According to PBEsol, a (11-20)-oriented surface of Cu2AgNi [R3m] (3.9 Å thick layer) has a surface energy γ of 1.69 J m-2.
At the PBEsol level, a (100)-oriented surface of Fe4YAs2 [P4_2/mnm] (10.7 Å thick layer) shows a surface energy γ of 1.89 J m-2.
According to HSE06, a (100)-oriented surface of FeRu2V5 [I4/mmm] (8.3 Å thick layer) (remark: doubtful: it includes the strain energy of another functional's geometry) has a surface energy γ of 3.18 J m-2.
According to mBEEF, a (10-10)-oriented surface of Na2KCsTe2 [P-3m1] (18.5 Å thick layer) (remark: doubtful: it includes the strain energy of another functional's geometry) has a surface energy γ of 0.53 J m-2.
According to EAM (force field), a (10-10)-oriented surface of Co4WTa [P-3m1] (8.1 Å thick layer) has a surface energy γ of 2.46 J m-2.
According to SevenNet-l3i5 (machine-learned potential), a (010)-oriented surface of Hg3S2Se [Cc] (6.3 Å thick layer) has a surface energy γ of 0.16 J m-2.
According to PBEsol, a (010)-oriented surface of cobaltite (CoAsS) (5.5 Å thick layer) has a surface energy γ of 1.39 J m-2.
According to MACE-MPA-0 (machine-learned potential), a (110)-oriented surface of MnSc2Mg [P4/mmm] (6.7 Å thick layer) has a surface energy γ of 1.09 J m-2.